First-principles data

1. RbH2OF [Pnma], (010) slab, slab thickness = 4.1 Å: BLYP (remark: doubtful: it includes the strain energy of another functional's geometry) surface energy γ 0.14 J/m²
2. Ir5Co4 [I4/mmm], (110) slab, slab thickness = 11.0 Å: HSE06 (remark: not the ground state; doubtful: it includes the strain energy of another functional's geometry) surface energy γ 1.96 J/m²
3. NbIr2Cu [I4/mmm], (100) slab, slab thickness = 7.9 Å: r²SCAN surface energy γ 2.90 J/m²
4. TiCoGe [P63mc], (10-10) surface, 13.7 Å film: LDA (remark: doubtful: it includes the strain energy of another functional's geometry) surface energy γ 2.84 J/m²
5. Mn2Ge [P63/mmc], (10-10) slab, slab thickness = 10.7 Å: r²SCAN (remark: doubtful: it includes the strain energy of another functional's geometry) surface energy γ 1.33 J/m²
6. LaAu4AgGa2 [R-3m], (11-20) slab, slab thickness = 6.7 Å: PET-OMAD-S (machine-learned potential) surface energy γ 0.83 J/m²
7. AgIn3 [P-6m2], (11-20) slab, slab thickness = 9.7 Å: PET-MAD-S 1.6 (machine-learned potential) (remark: doubtful: the cells may differ in a second way, such as a distortion that only some of them made, so their differences needn't come from the stated change) surface energy γ 0.38 J/m²
8. AuTe2Cl [Cm], (010) slab, slab thickness = 8.0 Å: PBEsol surface energy γ 0.27 J/m²
9. ScPdGa [Pnma], (001) slab, slab thickness = 15.0 Å: SOGGA (remark: doubtful: it includes the strain energy of another functional's geometry) surface energy γ 2.05 J/m²
10. YbNiGa [Pnma], (001) slab, slab thickness = 14.7 Å: r²SCAN surface energy γ 1.40 J/m²
11. Ag2InSe2S [Cc], (010) surface, 12.5 Å film: HSE06 (remark: doubtful: it includes the strain energy of another functional's geometry) surface energy γ 0.34 J/m²
12. HgZnTe2 [Pmn21], (100) slab, slab thickness = 8.9 Å: r²SCAN surface energy γ 0.20 J/m²
13. TlAsF6 [R-3], (11-20) surface, 7.6 Å film: PET-MAD-S 1.6 (machine-learned potential) surface energy γ 0.13 J/m²
14. MoCr2 [P63/mmc], (10-10) slab, slab thickness = 8.2 Å: HSE06 (remark: doubtful: it includes the strain energy of another functional's geometry) surface energy γ 3.24 J/m²
15. BaRhIrSn2 [I-4m2], (100) slab, slab thickness = 4.4 Å: r2SCAN+SOC surface energy γ 0.96 J/m²
16. Sr4Au2N [I4/mmm], (001) slab, slab thickness = 15.7 Å: r2SCAN+SOC (remark: doubtful: it includes the strain energy of another functional's geometry) surface energy γ 0.42 J/m²
17. Pb2SeTe [I41/amd], (100) slab, slab thickness = 12.6 Å: r²SCAN surface energy γ 0.14 J/m²
18. Ga2Al3N5 [C2/m], (100) slab, slab thickness = 9.8 Å: PET-OMat-S (machine-learned potential) surface energy γ 1.56 J/m²
19. Ag2CuSbTe4 [I-42m], (100) slab, slab thickness = 12.4 Å: r²SCAN surface energy γ 0.37 J/m²
20. Ta2W5 [R-3m], (0001) surface, 19.3 Å film: rMS-RPBEl (remark: doubtful: it includes the strain energy of another functional's geometry) surface energy γ 3.66 J/m²
21. Ti4CoAl3 [Cm], (010) slab, slab thickness = 6.0 Å: PBEsol surface energy γ 1.94 J/m²
22. Ti2W [P21/m], (010) slab, slab thickness = 6.7 Å: PBEsol surface energy γ 2.34 J/m²
23. Y4SiGeS2 [I-4m2], (100) slab, slab thickness = 5.6 Å: SG4 (remark: doubtful: it includes the strain energy of another functional's geometry) surface energy γ 0.85 J/m²
24. MgZn2O3 [P-3m1], (11-20) slab, slab thickness = 6.0 Å: r²SCAN surface energy γ 1.88 J/m²